Computed values

Formula; Symmetry; Theory; Calculated band-gap energy [eV]
Nb4CN3; Pm-3m; PBE; 0.00